At the LAK on r2SCAN+rVV10 geometries level, 2H-WSe2 (P63/mmc) with As on 1% of the Se sites (3.2×10²⁰ cm⁻³) (bulk layered crystal, periodic array of neutral dopants, at the undoped r2SCAN+rVV10 lattice, no spin-orbit coupling) (remark: not checked against measurements) shows a Fermi level depth below the valence band maximum (undoped host, rigid-band approximation, same hole concentration) of 0.207 eV and a g(EF) of the undoped host in the rigid-band model at equal hole concentration of 2.4e+21 per eV per cm³. According to TASK on r2SCAN geometries, InAs (F-43m) with Zn on 6.25% of the In sites (1.1×10²¹ cm⁻³) (periodic array of neutral dopants, at the undoped r2SCAN+rVV10 lattice, no spin-orbit coupling) (remark: not checked against measurements) has a Fermi level depth below the valence band maximum (undoped host, rigid-band approximation, same hole concentration) of 0.292 eV and a g(EF) of the undoped host in the rigid-band model at equal hole concentration of 6.1e+21 per eV per cm³. At the LAK on r2SCAN+rVV10 geometries level, 2H-WS2 (space group P63/mmc) with Ta replacing 2% of the W atoms (3.7×10²⁰ cm⁻³) (bulk layered crystal, periodic array of neutral dopants, at the undoped r2SCAN+rVV10 lattice, no spin-orbit coupling) (remark: not checked against measurements) shows a valence band maximum relative to the Fermi level of 0.255 eV and a CBM position above EF of 1.417 eV. At the r2SCAN meta-GGA level, Si (Fd-3m) with B on 0.463% of the Si sites (2.3×10²⁰ cm⁻³) (periodic array of neutral dopants, at the undoped r2SCAN lattice, no spin-orbit coupling) (remark: not checked against measurements) shows a Fermi level depth below the valence band maximum (undoped host, rigid-band approximation, same hole concentration) of 0.118 eV and a g(EF) of the undoped host in the rigid-band model at equal hole concentration of 3e+21 per eV per cm³. According to HSE06 on r2SCAN geometries, Cd-doped GaAs (F-43m, 6.9×10²⁰ cm⁻³, 3.12% of Ga sites substituted) (periodic array of neutral dopants, at the undoped r2SCAN lattice, no spin-orbit coupling) (remark: not checked against measurements) has a Fermi energy below the valence band edge for jellium doping of the pure host to the same hole density of 0.232 eV. At the TASK on r2SCAN geometries level, P-4m2 Si3Ge doped with 1.5×10²¹ cm⁻³ Al (12.5% of the Ge sites) (ordered alloy, periodic array of neutral dopants, at the undoped r2SCAN lattice, no spin-orbit coupling) (remark: not checked against measurements) shows a Fermi level depth below the valence band maximum (undoped host, rigid-band approximation, same hole concentration) of 0.479 eV and a g(EF) of the undoped host in the rigid-band model at equal hole concentration of 5.3e+21 per eV per cm³. According to TASK on r2SCAN+rVV10 geometries, 2H-WSe2 (space group P63/mmc) with Ta replacing 3.12% of the W atoms (5.0×10²⁰ cm⁻³) (bulk layered crystal, periodic array of neutral dopants, at the undoped r2SCAN+rVV10 lattice, no spin-orbit coupling) (remark: not checked against measurements) has a Fermi level depth below the valence band maximum (undoped host, rigid-band approximation, same hole concentration) of 0.265 eV and a g(EF) of the undoped host in the rigid-band model at equal hole concentration of 4.3e+21 per eV per cm³. According to TASK on r2SCAN geometries, In-doped SiGe (F-43m, 6.25% of Ge sites substituted, 1.5×10²¹ cm⁻³) (ordered alloy, periodic array of neutral dopants, at the undoped r2SCAN lattice, no spin-orbit coupling) (remark: not checked against measurements) has a Fermi level depth below the valence band maximum (undoped host, rigid-band approximation, same hole concentration) of 0.501 eV and a g(EF) of the undoped host in the rigid-band model at equal hole concentration of 5e+21 per eV per cm³. According to HSE06 on r2SCAN geometries, 4H-SiC (P63mc) with Al on 2.08% of the Si sites (1.0×10²¹ cm⁻³) (periodic array of neutral dopants, site beside 4 C (hexagonal), at the undoped r2SCAN lattice, site symmetry 3m, no spin-orbit coupling) (remark: not checked against measurements; another form is close in energy, and other methods may prefer it) has a valence band maximum relative to the Fermi level of 0.167 eV and a CBM position above EF of 3.239 eV. At the HSE06 on r2SCAN geometries level, Al-doped SiGe (F-43m, 6.25% of Si sites substituted, 1.5×10²¹ cm⁻³) (ordered alloy, periodic array of neutral dopants, at the undoped r2SCAN lattice, no spin-orbit coupling) (remark: not checked against measurements) shows a Fermi energy below the valence band edge for jellium doping of the pure host to the same hole density of 0.450 eV. At the TASK on r2SCAN geometries level, B-doped SiGe (F-43m, 8.7×10²⁰ cm⁻³, 3.7% of Si sites substituted) (ordered alloy, periodic array of neutral dopants, at the undoped r2SCAN lattice, no spin-orbit coupling) (remark: not checked against measurements) shows a Fermi level depth below the valence band maximum (undoped host, rigid-band approximation, same hole concentration) of 0.364 eV and a g(EF) of the undoped host in the rigid-band model at equal hole concentration of 3.9e+21 per eV per cm³. According to LAK on r2SCAN geometries, Si3Ge:Ga (P-4m2, [Ga] = 3.8×10²⁰ cm⁻³, 1.04% of Si sites) (ordered alloy, periodic array of neutral dopants, site beside 2 Si and 2 Ge, at the undoped r2SCAN lattice, site symmetry mm2, no spin-orbit coupling) (remark: not checked against measurements; another form is close in energy, and other methods may prefer it) has a Fermi level depth below the valence band maximum (undoped host, rigid-band approximation, same hole concentration) of 0.182 eV and a g(EF) of the undoped host in the rigid-band model at equal hole concentration of 3.4e+21 per eV per cm³. At the TASK on r2SCAN geometries level, Ge (Fd-3m) with B on 1.85% of the Ge sites (8.1×10²⁰ cm⁻³) (periodic array of neutral dopants, at the undoped r2SCAN lattice, no spin-orbit coupling, conduction band edge taken at L) (remark: not checked against measurements) shows a Fermi level depth below the valence band maximum (undoped host, rigid-band approximation, same hole concentration) of 0.401 eV and a g(EF) of the undoped host in the rigid-band model at equal hole concentration of 3.4e+21 per eV per cm³. At the HSE06 on r2SCAN geometries level, Si3Ge:Al (P-4m2, [Al] = 7.5×10²⁰ cm⁻³, 2.08% of Si sites) (ordered alloy, periodic array of neutral dopants, site beside 2 Si and 2 Ge, at the undoped r2SCAN lattice, site symmetry mm2, no spin-orbit coupling) (remark: not checked against measurements; another form is close in energy, and other methods may prefer it) shows a Fermi energy below the valence band edge for jellium doping of the pure host to the same hole density of 0.295 eV. According to r2SCAN meta-GGA, P-4m2 Si3Ge doped with 1.5×10²¹ cm⁻³ B (4.17% of the Si sites) (ordered alloy, periodic array of neutral dopants, site beside 4 Si, at the undoped r2SCAN lattice, site symmetry -42m, no spin-orbit coupling) (remark: not checked against measurements; another form is close in energy, and other methods may prefer it) has a valence band maximum relative to the Fermi level of 0.431 eV and a CBM position above EF of 0.887 eV. According to HSE06 on r2SCAN geometries, heavily doped Si (Fd-3m) with Ga substituting for 1.85% of the host atoms (9.2×10²⁰ cm⁻³) (periodic array of neutral dopants, at the undoped r2SCAN lattice, no spin-orbit coupling) (remark: not checked against measurements) has a Fermi energy below the valence band edge for jellium doping of the pure host to the same hole density of 0.294 eV.